A Co atom occupying a Ga lattice site (Co_Ga) in GaN (charge -1, spin 3/2, about C3v symmetry, nucleus: Co with 4 N at 2.02 to 2.03 Å, part of the defect and with the most spin) was studied in DD-PBE0 on HSE06 geometries, where its spin density integrated over the atom's Voronoi cell equals 2.618 electrons. N on C's site next to interstitial H in 4H-SiC (P63mc) (4H polytype, charge +1, spin 1/2, on the quasi-cubic site of C, about Cs symmetry, nucleus: Si with 4 C at 1.88 to 1.89 Å, 3.99 Å from the atom with the most spin) was studied in PBEsol on HSE06 geometries (remark: this charge is never the stable one), where its spin density integrated over the atom's Voronoi cell equals 0.014 electrons. Substitutional Fe (Fe_Si) in Si (charge -1, spin 5/2, about Td symmetry, nucleus: Si with 4 Si at 2.35 to 2.36 Å, 5.94 Å from the atom with the most spin, mean of 12 alike) was studied in HSE06 hybrid DFT, where its spin density integrated over the atom's Voronoi cell equals 0.017 electrons, its s-orbital spin population in the atom's PAW sphere equals 0.002 electrons, its p-orbital spin population in the atom's PAW sphere equals 0.006 electrons and its d-orbital spin population in the atom's PAW sphere equals 0.001 electrons. Within PBEsol on HSE06 geometries, interstitial Fe (Fe_i) in beta-Si3N4 (charge 0, spin 1, about S6 symmetry, nucleus: Si with 4 N at 1.73 to 1.75 Å, 2.77 Å from the atom with the most spin, mean of 6 alike) is found to have a spin density integrated over the atom's Voronoi cell of -0.014 electrons. An In atom occupying a Hf lattice site neighboring an O monovacancy (In_Hf–V_O) in monoclinic HfO2 (P21/c, monoclinic) (charge +2, spin 1/2, on the O site with 3 Hf at a mean 2.08 Å, about C1 symmetry, nucleus: In with 6 O at 2.09 to 2.22 Å, part of the defect, 2.2 Å from the atom with the most spin) was studied in DD-PBE0 on HSE06 geometries, where its spin density integrated over the atom's Voronoi cell equals -0.004 electrons. Within DD-PBE0 on HSE06 geometries, a Ga atom occupying a Sn lattice site (Ga_Sn) in rutile SnO2 (charge 0, spin 1/2, about C2v symmetry, nucleus: Sn with 6 O at 2.05 to 2.09 Å, 4.84 Å from the atom with the most spin, mean of 4 alike) is found to have a spin density integrated over the atom's Voronoi cell of 0.000 electrons. A C atom occupying a La lattice site (C_La) in A-type La2O3 (charge +3, spin 1, about C1 symmetry, nucleus: La with 7 O at 2.29 to 2.71 Å, 6.38 Å from the atom with the most spin) was studied in PBEsol on HSE06 geometries (remark: a lower, rearranged state exists; not fully relaxed), where its spin density integrated over the atom's Voronoi cell equals 0.016 electrons. Interstitial Cu in α-quartz SiO2 (P3221) (charge +2, spin 1/2, about C1 symmetry, nucleus: Cu with 4 O at 1.89 to 2.26 Å, part of the defect and with the most spin) was studied in PBEsol on HSE06 geometries, where its spin density integrated over the atom's Voronoi cell equals 0.596 electrons. Within DD-PBE0 on HSE06 geometries, interstitial Fe (Fe_i) in α-Al2O3 (charge 0, spin 1, about S6 symmetry, nucleus: Fe with 2 Al at 2.13 Å and 6 O at 2.13 Å, part of the defect and with the most spin) is found to have a spin density integrated over the atom's Voronoi cell of 1.978 electrons. Within PBEsol on HSE06 geometries, C on O's site next to a vacancy of O in HfZrO4 (Pc) (polar orthorhombic phase, Hf and Zr in alternate (001) planes, charge -1, spin 1/2, on the O site with 1 Hf and 2 Zr at a mean 2.11 Å and the O site with 2 Hf and 2 Zr at a mean 2.19 Å, about C1 symmetry, nucleus: Hf with 5 O at 2.08 to 2.21 Å and 1 C at 2.12 Å, 3.93 Å from the atom with the most spin) (remark: this charge is never the stable one) is found to have a spin density integrated over the atom's Voronoi cell of 0.134 electrons. Within DD-PBE0 on HSE06 geometries, a N atom occupying a Si lattice site (N_Si) in zinc-blende SiGe (F-43m, cubic) (an ordered alloy, charge 0, spin 1/2, about Td symmetry, nucleus: Si with 4 Ge at 2.39 to 2.44 Å, 2.44 Å from the atom with the most spin, mean of 12 alike) is found to have a spin density integrated over the atom's Voronoi cell of 0.016 electrons. A P atom occupying a Si lattice site neighboring interstitial H (P_Si–H_i) in sinoite (Si2N2O) (charge -1, spin 1/2, about C1 symmetry, nucleus: Si with 1 O at 1.64 Å and 3 N at 1.70 to 1.72 Å, 2.73 Å from the atom with the most spin) was studied in PBEsol on HSE06 geometries (remark: this charge is never the stable one), where its spin density integrated over the atom's Voronoi cell equals 0.011 electrons. Interstitial F next to interstitial H in monoclinic ZrO2 (P21/c) (charge -1, spin 1/2, about C1 symmetry, nucleus: F with 3 Zr at 2.11 to 2.48 Å and 2 O at 2.26 to 2.27 Å, part of the defect, 3.43 Å from the atom with the most spin) was studied in PBEsol on HSE06 geometries (remark: this charge is never the stable one), where its spin density integrated over the atom's Voronoi cell equals 0.004 electrons. Within DD-PBE0 on HSE06 geometries, a Se atom occupying an O lattice site (Se_O) in InGaZnO4 (P2/m, monoclinic) (Ga and Zn ordered in rows, charge +1, spin 1/2, on the O site with 2 Ga and 2 Zn at a mean 2.03 Å, about Cs symmetry, nucleus: Ga with 3 O at 1.81 to 1.88 Å and 1 Se at 2.33 Å, 2.33 Å from the atom with the most spin, mean of 2 alike) (remark: this charge is never the stable one) is found to have a spin density integrated over the atom's Voronoi cell of -0.004 electrons. A vacancy of P in zinc-blende GaP (F-43m) (charge 0, spin 1/2, about Cs symmetry, nucleus: Ga with 3 P at 2.38 to 2.48 Å, 3.64 Å from the atom with the most spin) was studied in DD-PBE0 on HSE06 geometries (remark: this charge is never the stable one), where its spin density integrated over the atom's Voronoi cell equals 0.126 electrons.